Simulation summary

| Formula | Space group | Case | Functional | Remark | Result |
|---|---|---|---|---|---|
| CaPdGa | No. 14 | - | MACE-MPA-0 (machine-learned potential) | - | formation energy -0.74 eV/atom |
| FeIr₇ | No. 225 | - | SevenNet-0 (machine-learned potential) | - | volume 14.3 Å³/atom |
| Pd₈Mn | No. 139 | no spin | DFT-HSE06 | doubtful: it includes the strain energy of another functional's geometry | energy relative to the ferromagnetic start 4497 meV per Mn atom |
| CrPt₂Cd | No. 123 | on the lattice of CrPt2Ag | DFT-HSE06 | - | calculated band gap 0.00 eV |
| Ca2MoO5 | C2 | -1.5% biaxial strain in the (001) plane | DFT-PBEsol | - | energy relative to the unstrained cell 2.943 meV/atom; mean in-plane stress, positive in tension -1.841 GPa |
| VCo₂Pb | No. 225 | - | DFT (LDA) | - | magnetic moment 0.56 μB/atom |
| C₃NH₅Br | - | two-dimensional (2D) nanosheet | rev-vdW-DF2 | - | ionization potential 6.75 eV |
| SrPbZrVO₆ | No. 216 | - | DFT-PBEsol | - | formation energy -2.66 eV/atom |
| TiMnFeGa | No. 215 | - | DFT-PBEsol | - | lowest optical phonon at the zone centre (negative if imaginary) 120.4 cm⁻¹ |
| C₈H₁₂ | No. 15 | at 2 GPa | rVV10 | - | hole mass (harmonic mean over directions) 4.503 m_e |
| Mo4MnGaSe8 | F-43m | -3% biaxial strain in the (111) plane, other dimensions held | CHGNet 0.3.0 (machine-learned potential) | - | energy relative to the unstrained cell 35.08 meV/atom; mean in-plane stress, positive in tension -9.290 GPa |
| Mg2HgZnS4 | P3m1 | - | DD-r2SCANH | - | calculated band gap 2.60 eV |
| L12-ordered CoPt₃ | - | +0.75% uniaxial strain along [110] | MEAM (force field) | - | energy relative to the unstrained cell 0.506 meV/atom; uniaxial stress, positive in tension 1.482 GPa |
| C14H16N2O6 | P-1 | at 4 GPa | HSE06+D3(BJ) | doubtful | electron effective mass 2.97 m_e |
| α-caesium lead iodide | No. 221 | - | GW (G0W0 from PBE) | - | calculated band gap 2.06 eV |
| RuPd₃Co₂Si₃ | No. 38 | - | DFT-PBEsol | - | volume 12.8 Å³/atom |